Calculated properties

r2SCAN meta-GGA run on polar Pca2₁ phase of Hf0.5Zr0.5O2 with 3.12 cat.% Sr and compensating vacancies on 1.56% of O sites, epitaxially strained to the (001) plane of the polar phase at -1% biaxial strain, in its own lowest-energy orientation, single Zr16Hf15SrO63 SQS (remark: not checked against measurements) finished: calculated energy band gap (counting any defect levels) = 4.14 eV
r2SCAN+rVV10 run on hydroxyl-covered m-HfO2(-111) with terminal OH at 2.3/nm², bridging OH at 2.3/nm² and H2O at 2.3/nm², O atom (in C9H21O3Ti; bonded to C and Ti, and to Hf of the surface) of the adsorbed product of the step O-H* + Ti(OiPr)4 → O-Ti(OiPr)3* + iPrOH, areal coverage of 0.76 per square nanometer (remark: the product may have lower forms) finished: bond distance R(O–C) = 1.45 Å, bond distance R(O–Ti) = 2.01 Å, bond length between adsorbate O and surface Hf = 2.16 Å, z − z(top heavy atom of the adsorbate-free surface) = 0.2 Å
r2SCAN+rVV10//rev-vdW-DF2 run on AlH(CH3)2* on Al-terminated RuAl(100) at a preadsorbed Cp coverage of 3.1 nm⁻², simulation cell of 1.61 nm² in the surface plane (remark: the same calculation in rev-vdW-DF2 missed its lab check on clean surfaces; an adsorbed state may be short-lived; the clean surface's cell may differ in width; it binds differently on the clean surface) finished: adsorption energy penalty vs. the clean surface (positive = weaker binding) = 1.09 eV
HSE06 hybrid DFT run on hexagonal La2O3 in P-3m1, Ge on La's site next to Si on La's site, charge +1, spin 1/2, about C1 symmetry, nucleus: O with 1 Ge at 1.80 Å and 3 La at 2.51 to 2.72 Å, 1.8 Å from the atom with the most spin, mean of 2 alike (remark: this charge is never the stable one) finished: ¹⁷O principal hyperfine coupling constant (smallest in magnitude) = -23.3 MHz, oxygen-17 hyperfine interaction tensor eigenvalue with the middle absolute value = -23.6 MHz, ¹⁷O HFC principal value Aii (greatest in magnitude) = -73.7 MHz, core-polarization contribution to the ¹⁷O isotropic hyperfine coupling constant = 13.2 MHz